## reaction CH₃CCH(a) → CH₃CC(a) + H(a) on δ-Ni₂Si(100), Ni termination, b < a < c axis convention
r²SCAN+rVV10//rev-vdW-DF2 results
remark: not checked against measurements
surface reaction energy ΔE, each adsorbate in its own cell: 0.47 eV

## α-quartz SiO₂, Hf_Si
DD-RSH-CAM results
remark: the carriers may be the host's own
minimum stable charge q_min: -2 e

## Ga-Zn-O in the amorphous phase (Ga:Zn at. ratio 1:1), O vacancy holding one H (charge 0; with one electron trapped on metals)
LAK on r²SCAN geometries results
remark: not checked against measurements; a learned potential made the glass; such forms are almost never the stable ones; some sites may ionize in a larger cell
standard deviation of the full EPR spectrum due to In, Ga and H hyperfine coupling, averaged over 19 sites: 74.3 mT
smallest overall electron spin resonance rms line width due to In, Ga and H hyperfine structure among 19 sites: 2.5 mT
largest overall EPR linewidth (standard deviation) from In, Ga and H hyperfine interactions across 19 sites: 153.8 mT
1σ spread over 19 sites in the rms width of the full EPR spectrum due to In, Ga and H hyperfine splittings: 44.1 mT

## MoO₂Cl₂ adsorbed on a clean amorphous InGaZnO₄ surface, coverage 0.86 per nm², intact
RPBE-D3//r²SCAN+rVV10 results
remark: not checked against measurements; partly dissociated, with a bond stretched by over 18%; one small patch, and a learned potential made the glass; at best metastable, as a reacted form is lower in r2SCAN+rVV10
adsorption energy (negative if bound): -2.13 eV